Simulation summary

Q: What does HSE06 on r2SCAN geometries give for an In atom (neighbours O at 2.02, 2.06, 2.15, 2.15 and 2.34 Å; nearest metal Ga at 3.11 Å; 4.47 Å from the defect) at an O vacancy (charge +1; the missing O was bonded to 1 Ga and 3 Zn; nearest metals Ga at 1.8 Å, Zn at 2.5 Å, Zn at 2.5 Å, Zn at 2.7 Å and Zn at 3.7 Å) in low-density a-InGaZnO4 model with ρ = 5.24 g·cm⁻³ (remark: not checked against measurements; a learned potential made the glass; this method's Ga and In couplings were 30 to 70% too small in two measured radicals; the isotropic part lacks core polarization; this form is never the stable one in HSE06)?
A: The ¹¹⁵In hyperfine tensor average (Axx + Ayy + Azz)/3 is 66.8 MHz, the ¹¹⁵In HFCC (smallest-magnitude principal component) is 63.0 MHz, the ¹¹⁵In hyperfine coupling tensor principal component (intermediate in magnitude) is 63.3 MHz and the A_max(¹¹⁵In) (hyperfine principal value of largest magnitude) is 74.2 MHz.

Q: What does PBEsol ΔSCF on r2SCAN+rVV10 geometries give for a C atom (in C7H15N2, which has no bond to the surface; bonded to H and 2 C) of reacted N,N'-dimethyl-2,4-pentanediimine (enamine) (turned into C7H15N2 (with H from the slab, with no bond to the surface)) on OH-terminated α-cristobalite SiO2(101) bearing 4.9 single Si–OH groups per square nanometer (adsorption density 0.61 nm⁻²) (remark: its lab check passed, but had no case like this; other products may be lower)?
A: The BE(C 1s) relative to E_vac of the surface prior to adsorption (single-line experimental calibration) is 290.14 eV.